{"formula": "dissociation of adsorbed SiH2I2 into adsorbed SiH2I and adsorbed I on Ni-terminated δ-Ni2Si(100), axes ordered b < a < c, at a PF3 precoverage of 2.9 nm⁻²", "case": "supercell area of 1.05 nm²", "xc": "harmonic transition-state theory on rev-vdW-DF2", "remark": "this method missed its lab check on clean surfaces' barriers; the layer rearranges into a higher form than its reference, and a lower one may exist", "log10 of the reverse rate constant in s⁻¹ at 300 °C, per site at unit coverages": 2.6, "log10(reaction probability per collision from the gas) at 300 °C, site blocking by the layer ignored": 0.0}
{"formula": "surface reaction NH3_ads → NH2_ads + H_ads on Mo(110) with 12.5 × 10¹⁴ cm⁻² of preadsorbed CO", "case": "supercell area of 1.12 nm²", "xc": "harmonic transition-state theory on optB88-vdW//rev-vdW-DF2", "remark": "the same calculation in rev-vdW-DF2 missed its lab check on clean surfaces' barriers", "log10 of the reverse rate constant in s⁻¹ at 300 °C, per site at unit coverages": 3.6}
{"formula": "SiH4(ad) → SiH3(ad) + H(ad) on Ni/Si-terminated NiSi(111) precovered with 6.9 × 10¹⁴ Cl atoms/cm²", "case": "supercell area of 1.16 nm²", "xc": "harmonic transition-state theory on RPBE//rev-vdW-DF2", "remark": "the layer rearranges into a higher form than its reference, and a lower one may exist", "log10 of the reverse rate constant in s⁻¹ at 300 °C, per site at unit coverages": 8.9}
{"formula": "reaction Ru(CH3)Cp(CO)2* → Ru(CH3)(CO)2* + (Cp)* on Ru(0001)", "xc": "harmonic transition-state theory on optB88-vdW//rev-vdW-DF2", "remark": "the same calculation in rev-vdW-DF2 missed its lab check on barriers; a ligand is bound by another atom than usual; it probably has a faster way to split; DFT didn't follow the whole path", "log10 of the reverse rate constant in s⁻¹ at 300 °C, per site at unit coverages": -2.0}
{"formula": "Rh(CHD)* + O* → Rh(cyclo-CH2CHCHCHCHCH)* + OH* step on Rh(211)", "case": "chd: 1,3-cyclohexadiene", "xc": "harmonic transition-state theory on rev-vdW-DF2", "remark": "this method missed its lab check on barriers; an adsorbate's ring lies on the surface, and has nearly left its metal", "log10 of the reverse rate constant in s⁻¹ at 300 °C, per site at unit coverages": -1.7}
{"formula": "the reaction N2O* → N2* + O* on Ir(111) precovered with 7.8 CO per nm²", "case": "1.03 nm² cell", "xc": "harmonic transition-state theory on optB88-vdW//rev-vdW-DF2", "remark": "the same calculation in rev-vdW-DF2 missed its lab check on clean surfaces' barriers", "log10 of the reverse rate constant in s⁻¹ at 300 °C, per site at unit coverages": -5.4, "log10(reaction probability per collision from the gas) at 300 °C, site blocking by the layer ignored": -1.8}
{"formula": "reaction dmap* → CH3N(CH3)CH2C(CH3)O* + H* on Al/Ni-terminated NiAl(110) precovered with 2.4 dmap per nm²", "case": "1.64 nm² cell, dmap: 1-dimethylamino-2-propoxide", "xc": "harmonic transition-state theory on rev-vdW-DF2", "remark": "this method missed its lab check on clean surfaces' barriers; the layer rearranges into a lower form than its reference; the layer has a lower arrangement that the search missed; the layer rearranges into a higher form than its reference, and a lower one may exist", "log10 of the reverse rate constant in s⁻¹ at 300 °C, per site at unit coverages": 3.4}
{"formula": "reaction Pt(CH3)3(Cp)* + O* → Pt(CH2)(CH3)2(Cp)* + OH* on Pt(111)", "xc": "harmonic transition-state theory on optB88-vdW//rev-vdW-DF2", "remark": "the same calculation in rev-vdW-DF2 missed its lab check on barriers; an adsorbate's ring lies on the surface, and has nearly left its metal", "log10 of the reverse rate constant in s⁻¹ at 300 °C, per site at unit coverages": -9.1}